brookite titanium dioxide, Al substituting for Ti (AlTi), in the growth that favours it most by r²SCAN with HSE06 band edges => formation energy for EF in the middle of the band gap 0.68 eV